Calculated properties

hybrid DFT (HSE06) predicts that SnMg2SiP4 (No. 82) has an average volume per atom of 23 Å^3/atom. DFT (r2SCAN) gives Mg2BeZn3P4 (magnesium beryllium zinc phosphide) (No. 164) a net magnetization of 0.0 μB per atom. DFT (r2SCAN) predicts that the (10-11) surface of Ba2Pt3Ag8Cd6 (R-3m) has a work function φ of 3.4 eV. hybrid DFT (HSE06) gives PbGd15O24 (P1) a calculated E_gap with SO coupling of 2.46 eV. DFT (r2SCAN) predicts that PbMg2ZrO6 (lead magnesium zirconium oxide) (No. 146) has an average volume per atom of 12 Å^3/atom. DFT (r2SCAN) gives intermetallic LuScMg4Rh4 (No. 123) a bulk elastic modulus of 90 GPa. DFT (r2SCAN) predicts that the (2-1-12) surface of Ca9As2Se6 (P-31m) has a valence band maximum below the vacuum level of 4.0 eV. DFT (PBEsol) gives Nb31C32 (Pm-3m) a formation energy of -0.5 eV atom⁻¹. r2SCAN+rVV10 gives AgTaMo2S6 (Cmcm) a net magnetization of 0.0 μB per atom. DFT (r2SCAN) predicts that the (021) facet of Sc2ZrO (scandium zirconium oxide) (No. 65) has a work function φ of 3.2 eV. r2SCAN+U gives Mg4La6Sr2Ge4O23 (No. 1) an average volume per atom of 12 Å^3/atom. hybrid DFT (HSE06) predicts that ScTa2O5N (P21/c) has a calculated bandgap energy of 3.8 eV.